Calculated properties

We ran transition-state theory on HSE06-D3(BJ)//r2SCAN+rVV10 with a ωB97M-V cluster correction on the etch step (*O)2SiF2 + H(g) → (*O)SiHF2 + *O• (H• breaking the Si-O back bond, from the Si side; once the site has reacted with 1 HF) on α-cristobalite SiO2(101) with 4.9 F per nm² (1.63 nm² cell) (remark: r2SCAN+rVV10 missed its lab check on barriers; semilocal DFT tends to lower or remove radicals' barriers) and found that its log10 of the rate of crossing the barrier in s⁻¹ (from the gas at 1 Torr, per free site, 25 °C) is -41.9, its log10 of the rate of crossing the barrier in s⁻¹ (from the gas at 1 Torr, per free site, 250 °C) is -21.7 and its log10 of the rate of crossing the barrier in s⁻¹ (from the gas at 1 Torr, per free site, 600 °C) is -11.1.
We ran transition-state theory on HSE06-D3(BJ)//r2SCAN+rVV10 with a ωB97M-V cluster correction on the reaction H(g) + Cl* → HCl(g) (abstraction by a radical) at a surface Si atom on Si(110):Cl (1.25 nm² supercell) (remark: r2SCAN+rVV10 missed its lab check on barriers; includes the strain of a crowded layer) and found that its log10 of the rate of crossing the barrier in s⁻¹ (from the gas at 1 Torr, per free site, 400 °C) is 2.2, its log10 of the rate of crossing the barrier in s⁻¹ (from the gas at 1 Torr, per free site, 600 °C) is 3.1, its log10 of the rate of crossing the barrier in s⁻¹ (from the gas at 1 Torr, per free site, 800 °C) is 3.6 and its log10 of the rate of crossing the barrier in s⁻¹ (from the gas at 1 Torr, per free site, 1000 °C) is 4.0.
We ran transition-state theory on rev-vdW-DF2//r2SCAN+rVV10 on the reaction SiH4(g) → SiH3* + H* (dissociative adsorption; SiH3 goes to the Ge atom and H to the Si atom) at neighbouring atoms of two dimers in one row (bare Si and bare Ge) on bare Si(001)-2×1 surface (2.36 nm² supercell) (remark: r2SCAN+rVV10 missed its lab check on barriers; a state with two lone dangling bonds may have a lower, spin-polarized form) and found that its log10 of the rate of crossing the barrier in s⁻¹ (from the gas at 1 Torr, per free site, 400 °C) is 1.4, its log10 of the rate of crossing the barrier in s⁻¹ (from the gas at 1 Torr, per free site, 600 °C) is 1.8, its log10 of the rate of crossing the barrier in s⁻¹ (from the gas at 1 Torr, per free site, 800 °C) is 2.1, its log10 of the rate of crossing the barrier in s⁻¹ (from the gas at 1 Torr, per free site, 1000 °C) is 2.4, its log10 of the rate constant of crossing the barrier in s⁻¹ (from the adsorbed state, 400 °C) is 8.7 and its log10 of the rate constant of crossing the barrier in s⁻¹ (from the adsorbed state, 600 °C) is 9.5.